DFT results

HLE17 predicts that monoclinic indium aluminum gallium nitride InAl3Ga2N6 (space group Cm) has a calculated smallest direct gap of 2.950 eV.

PBEsol predicts that C15 Laves phase BaPd2 has a density of states within about 0.2 eV of the Fermi level of 0.273 states/eV per atom, a Drude plasma energy (mean over directions) of 2.006 eV and a resistivity times mean free path, ρλ (mean over directions) of 53.93 10⁻¹⁶ Ω m².

WC predicts that hexagonal rubidium dibromoiodate (space group P6_3/mmc) has a volume of 54.2 Å³ per atom.

optB88-vdW predicts that monoclinic PtGeS2Se (space group C2/m) has a mean electron effective mass of 0.43 electron masses.

PET-OMAD-S+D3(BJ) (machine-learned potential) gives monoclinic Mg4BrClI6 (space group Cm) a bulk modulus of 23 GPa.

PET-OMat-S (machine-learned potential) gives GaAl3As2Sb2 (space group P3m1) (+3.38% shear strain between [0001] and [11-20]) an energy relative to the unstrained cell of 2.512 meV/atom and a shear stress of 0.887 GPa.

PBEsol gives monoclinic magnesium tantalum niobium nitride Mg4TaNbN6 (space group C2) a bulk modulus of 152 GPa.

r²SCAN+rVV10 predicts that LaRuZnB2 (space group I-4m2) has a volume of 15.0 Å³ per atom.